Simulation summary

Q: What does DFT-r2SCAN give for an O atom (bonded to 3 In; to 4 In without the defect; 3.01 Å from the defect) at an O vacancy (charge +2; the missing O was bonded to 2 In and 2 Zn; nearest metals Zn at 2.4 Å, In at 2.6 Å, Zn at 2.6 Å, In at 2.7 Å and In at 3.3 Å) in a-InGaZnO (In:Ga:Zn = 5:1:3) (remark: not checked against measurements; a learned potential made the glass; includes a lasting rearrangement of the glass; without the cell's charged background, about 0.2 eV higher per unit of positive charge; with the core hole its sign may differ)?
A: The initial-state contribution to the O 1s binding energy shift from the average over O atoms in the defect-free film is -0.04 eV and the defect-induced initial-state shift in the O 1s binding energy of the same atom is -0.34 eV.

Task: estimate the DFT-r2SCAN result for an O atom (bonded to 2 In and 1 Ga; 2.70 Å from the defect) at interstitial H (charge -1; as H on metal; nearest metals Ga at 1.6 Å, In at 2.3 Å, In at 2.9 Å, In at 3.5 Å and In at 3.6 Å) in non-crystalline In-Ga oxide of metal composition In:Ga = 2:1 (remark: not checked against measurements; a learned potential made the glass; usually not the lowest form at this charge; includes a lasting rearrangement of the glass; without the cell's charged background, about 0.2 eV higher per unit of positive charge; with the core hole its sign may differ).
Answer: initial-state contribution to the O 1s binding energy shift from the average over O atoms in the defect-free film -0.04 eV and defect-induced initial-state shift in the O 1s binding energy of the same atom -0.06 eV

Task: estimate the DFT-r2SCAN result for an O atom (bonded to 2 In and 2 Zn; 3.22 Å from the defect) at an O vacancy holding one H (charge +1; as H on metal; the missing O was bonded to 4 Zn; nearest metals Zn at 1.9 Å, Zn at 2.0 Å, Zn at 2.1 Å, Zn at 2.1 Å and Zn at 3.5 Å) in non-crystalline In-Zn oxide of metal composition In:Zn = 1:5 (remark: not checked against measurements; a learned potential made the glass; without the cell's charged background, about 0.2 eV higher per unit of positive charge; with the core hole its sign may differ).
Answer: initial-state contribution to the O 1s binding energy shift from the average over O atoms in the defect-free film 0.23 eV and defect-induced initial-state shift in the O 1s binding energy of the same atom 0.11 eV

Q: What does DFT-r2SCAN give for an O atom (bonded to 2 Ga and 1 Zn; 3.74 Å from the defect) at interstitial H (charge -1; as H on metal; nearest metals Zn at 1.7 Å, Ga at 1.7 Å, Ga at 2.6 Å, Ga at 2.6 Å and Ga at 3.3 Å) in amorphous Ga-Zn oxide (Ga:Zn = 5:1) (remark: not checked against measurements; a learned potential made the glass; usually not the lowest form at this charge; without the cell's charged background, about 0.2 eV higher per unit of positive charge; with the core hole its sign may differ)?
A: The initial-state contribution to the O 1s binding energy shift from the average over O atoms in the defect-free film is -0.04 eV and the defect-induced initial-state shift in the O 1s binding energy of the same atom is -0.13 eV.